SevenNet-0 (machine-learned potential) predicts that Ru4IrNi2 in P3m1 has a ΔE_f of 0.08 eV/atom.